Calculated properties

DFT (r2SCAN) gives Ga9Ni2Mg3 (space group Immm) an absorption cross section per particle volume (C_abs/V) for a small sphere immersed in water, 400 to 700 nm of 9.5 μm²/μm³ and an absorption cross section per particle volume (C_abs/V) for a small sphere immersed in water, 700 to 1350 nm of 3.2 μm²/μm³.

DFT (r2SCAN) predicts that Mo6ErSe8 (space group R-3) has a ρλ product along the least favorable axis of 105 ×10⁻¹⁶ Ω m².

hybrid DFT (HSE06) gives InHoBa2Se5 (space group Cmc2_1) (remark: 4f levels left out) a calculated energy gap of 2.05 eV.

DFT (r2SCAN) gives Zn3PtNi2Hf3 (space group P-62m) a real part of the dielectric constant at a wavelength of 633 nm of 14 and an ε″(633 nm) of 17.